Compound, Space group, System, Functional, Remark, Result
V8W intermetallic, #139, "(101)-oriented surface, 11.3 Å thick layer", PET-OMat-S (machine-learned potential), -, surface energy 2.57 J/m²
barium cadmium phosphide Ba2CdP2, #36, "(100)-oriented surface, 8.9 Å thick layer", r²SCAN, -, ionization potential 3.31 eV
antifluorite Mg2Ge, #225, "lithium atom occupying a magnesium lattice site, 1 out of 32", SevenNet-0 (machine-learned potential), -, substitution energy -0.16 eV
Au7CuAl2 intermetallic, #139, -, PBEsol, -, energy of formation -0.18 eV per atom
Ti6PtAu, Pm-3, "neutral Ti vacancy, 32-atom cell", HSE06, -, density of states within about 0.4 eV of the Fermi level 0.753 states/eV per atom
Fe3Ni5 intermetallic, #65, -, EAM (force field), -, volume 11.2 Å³ per atom
Y4PdCu2Zn intermetallic, -, "thin (11-20)-oriented layer, approximately 7 Å thick, {110} in cubic notation, with silver replacing the outermost copper", HSE06, -, work function 3.40 eV
In3AlAs2Sb2, #160, -, PBEsol, -, elastic constant C33 95.07 GPa; elastic constant C44 21.66 GPa; Poisson's ratio (Hill average) 0.301; Vickers hardness (empirical estimate) 3.485 GPa
PtNi2 intermetallic, #12, "(010)-oriented surface, 5.5 Å thick layer", HSE06, doubtful, work function 4.54 eV
strontium platinum gold germanide Sr2Pt3AuGe4, #115, "indium atom occupying a gold lattice site, 1 out of 4", r²SCAN, -, lattice constant a 4.455 Å; lattice constant c 10.17 Å; mean distance from the doped site to its 4 nearest neighbours 2.705 Å; change in volume per atom 0.576 %
Pb2Bi2S3Po2, #164, -, vdW-DF-C09, -, calculated widest gap near the Fermi level 0.237 eV; calculated gap between filled and empty levels 0.237 eV
MgSc2Hf, R-3m, "(10-10) surface, 3.7 Å film", SevenNet-0 (machine-learned potential), doubtful: a label or description may not fit the structure that was computed, surface energy 1.02 J/m²
cadmium mercury telluride Cd5HgTe6, #1, -, N12-SX, -, calculated widest gap near the Fermi level 1.107 eV; calculated gap between filled and empty levels 1.107 eV
Pb4CdSTe4 (11-20), #166, 4.4 Å thick layer, PBEsol, -, electron affinity 3.65 eV
CsVS2O8, P-3, "neutral Li interstitial, 36-atom cell", HSE06, doubtful, calculated widest gap near the Fermi level 2.653 eV
ZnAs2F12, #2, -, rVV10, -, energy of formation -2.16 eV per atom
LaRuNiGa2 intermetallic, #129, -, r2SCAN+rVV10, -, volume 17.9 Å³ per atom
Zr2TiS3Se3, -, "tantalum atom occupying a zirconium lattice site (next to 3 S and 3 Se) in a sheet, 1 out of 6", HSE06, -, calculated widest gap near the Fermi level 0.544 eV; calculated gap between filled and empty levels 0.000 eV; net spin moment of the cell 1 μB; largest spin moment on one atom 0.255 μB
Ti4CO5 (100), #12, 12.2 Å thick layer, LDA, -, calculated band gap 0.00 eV
Nb5WMo4 intermetallic, #123, "(101)-oriented surface, 6.3 Å thick layer", PBEsol, -, surface energy 3.39 J/m²
Y7Sc7Te2Se12, #146, far configuration, r2SCAN+SOC, -, density of states within about 0.4 eV of the Fermi level 0.568 states/eV per atom
GaAlSeS, #164, "atomically thin sheet, 4 monolayers", rVV10, -, calculated smallest direct gap 1.488 eV
Y5Ge6, Cmmm, "Sb substituting for Ge (9-fold site), 1 in 18", r2SCAN-L, -, density of states within about 0.4 eV of the Fermi level 0.446 states/eV per atom
BaMgAuZn, R3m, -, mBEEF, -, density of states within about 0.2 eV of the Fermi level 0.505 states/eV per atom; mean Fermi velocity 6.164 10⁵ m/s
CaMgIn intermetallic, #157, "neutral magnesium vacancy, supercell of 27 atoms", BLYP, -, density of states within about 0.4 eV of the Fermi level 0.668 states/eV per atom
hafnium titanium germanide HfTi9Ge6, #149, -, optPBE-vdW, -, density of states within about 0.4 eV of the Fermi level 0.779 states/eV per atom
yttrium scandium indium nitride YScInN3, #59, "(010)-oriented surface, 7.1 Å thick layer", HISS, -, electron affinity 1.74 eV
TaV3Te8, R-3m, "sheet, 2 layers", r2SCAN+D3(BJ), -, density of states within about 0.2 eV of the Fermi level 0.407 states/eV per atom; spin polarisation near the Fermi level 50.91 %; largest spin moment on one atom 1.752 μB
γ-Mg2SiO4, -, "molybdenum atom occupying a silicon lattice site, 1 out of 8", r²SCAN, -, lattice constant a 8.123 Å; mean distance from the doped site to its 4 nearest neighbours 1.921 Å; change in volume per atom 2.301 %
In3Ga3Se5Te, #156, "thallium atom occupying an indium lattice site (site 3 of 3), 1 out of 9", GW (G₀W₀@r2SCAN), -, calculated widest gap near the Fermi level 1.270 eV; calculated gap between filled and empty levels 1.270 eV
In8TeSeS2, #8, -, PET-OMAD-S (machine-learned potential), -, shear modulus (Hill average) 15.89 GPa; Young's modulus (Hill average) 41.65 GPa; highest zone-centre vibration of the computed cell 179.9 cm⁻¹; energy of mixing from In4TeS and In4SeS in the C2/m structure 3.369 meV/atom; Poisson's ratio (Hill average) 0.310; longitudinal speed of sound in a polycrystal 3.009 km/s
Ge7S3SeTe3, P1, "neutral Se-on-S antisite (site 2 of 3), 70-atom cell, from the pure elements", HSE06, doubtful: it includes the strain energy of another functional's geometry, defect formation energy -0.03 eV